Simulation summary

CaPaRb2S4 (P2/m); r²SCAN+rVV10 shifted to the HSE06 gap; long-wavelength index of refraction: 2.06; electronic contribution to the dielectric constant: 4.22; n(589 nm): 2.16; optical anisotropy Δn in the long-wavelength limit: 0.097; birefringence at 589 nm: 0.137; energy at which direct absorption first reaches 1 per micrometre: 2.35 eV
CuNi4Y (P-6m2); r²SCAN; Re(ε) at 633 nm: -8.4; ε″(633 nm): 23
BaCuSnAs2 (C2/m), 119Sn Mössbauer spectrum; r²SCAN+rVV10; δ_IS (Sn, rel. to CaSnO3 or SnO2): 2.38 mm/s; Sn Mössbauer ΔE_Q: 1.29 mm/s; Sn-site V_zz: -14.1 ×10²¹ V/m²; η_Q(Sn): 0.80
CaNa2O4Ru (Imma); r²SCAN; effective mass of holes in the a direction: 0.89 m₀; effective mass of holes in the b direction: 4.1 m₀
HgReTi2 (P4/mmm); r²SCAN; interband ε_2 at 0.5 eV: 19; interband ε_2 at 0.75 eV: 19; interband ε_2 at 1 eV: 24; interband ε_2 at 1.25 eV: 23; interband ε_2 at 1.5 eV: 25; interband ε_2 at 2 eV: 19
C22H24Cl4Cu2N6S2 (P-1); r²SCAN+rVV10; occupation n_2p per N atom: 3.5; occupied N 2p band center relative to the valence band maximum: -4.62 eV; occupation n_1s per H atom: 0.6; occupied H 1s band center relative to the valence band maximum: -6.08 eV; occupation n_3d per Cu atom: 9.3; occupied Cu 3d band center relative to the valence band maximum: -2.29 eV
Ce4GaSbS9 (Aea2); r²SCAN; hull distance: 0.0 meV atom⁻¹; cohesive energy E_c: 5.01 eV per atom; mass density: 4.76 g/cm3; vs experimental value: Ce4GaSbS9 (orthorhombic): density = 4.831 g/cm³ (X-ray density)
Mg2Rh (I4/mmm); r²SCAN; plasma energy: 5.58 eV; root-mean-square Fermi velocity: 8.19 ×10⁵ m/s; ρλ: 13.2 ×10⁻¹⁶ Ω m²; lowest free-carrier plasma energy: 5.09 eV; maximum plasma energy ħω_p: 6.44 eV; ρλ along the most favorable axis: 10.7 ×10⁻¹⁶ Ω m²
Cl4FeRbTl (P-1); r²SCAN+U+rVV10; magnitude of the Fe spin magnetic moment with spin-orbit coupling: 3.46 μ_B
Bi4SnTe7 (P-3m1), 119Sn Mössbauer spectrum; r²SCAN+rVV10; δ_IS (Sn, rel. to CaSnO3 or SnO2): 3.52 mm/s; Sn Mössbauer ΔE_Q: -0.05 mm/s; Sn-site V_zz: 0.56 ×10²¹ V/m²; η_Q(Sn): 0.00
Ba2RuF8 (C2/m); HSE06; theoretical minimum direct band gap: 2.84 eV
LaMoO4 (P4/nbm); r²SCAN+U; abs(C_Q) for Mo: 1.34 MHz; highest nuclear quadrupole resonance frequency of molybdenum: 0.402 MHz; O-site V_zz: 4.35 ×10²¹ V/m²; η_Q(O): 0.50; abs(C_Q) for O: 2.69 MHz; highest nuclear quadrupole resonance frequency of oxygen: 0.773 MHz